Calculations on C14H12BrClN2O4 (space group #4) with r2SCAN+rVV10 shifted to the HSE06 gap yield a refractive index at 589 nm in a direction 14° from the a axis of 1.76, a nb(589 nm) of 1.78 and an index of refraction at 589 nm for light polarized 12° from the c-axis of 1.82.
With r2SCAN shifted to the HSE06 gap + SOC, we obtain for CsAtCl2 (space group #166) an ordinary refractive index at 589 nm of 1.77 and an index of refraction for c-polarized light (589 nm) of 2.33.